Within DFT-PBE, Cl6CsRbTi (space group F-43m) (lattice parameters set to CsRbZrCl6 values) is found to have an average nearest-neighbor distance of 2.677 Å and an average distance from the Ti site to its 6 nearest neighbors of 2.368 Å.

Within DFT-PBE, Al6Cu3Mn2Re (space group C2/m) (+4.5% strain along [001], no Poisson relaxation) is found to have an average nearest-neighbor distance of 2.595 Å, a shortest Mn–neighbor distance in the first coordination shell of 2.593 Å and a longest Mn–neighbour distance in the first coordination sphere of 3.400 Å.

Within DFT-PBEsol, CaCl2 (space group Fm-3m) (+1.12% shear strain between [110] and [001]) is found to have an average nearest-neighbor distance of 2.857 Å, a shortest Cl–neighbor distance in the first coordination shell of 2.857 Å and a longest Cl–neighbour distance in the first coordination sphere of 2.880 Å.

Within DFT-PBEsol, LiMg7 (space group P-6m2) ((0001)-plane biaxial strain: +1%, cell clamped out of plane) is found to have an average nearest-neighbor distance of 3.127 Å, a shortest Li–neighbor distance in the first coordination shell of 3.119 Å and a longest Li–neighbour distance in the first coordination sphere of 3.202 Å.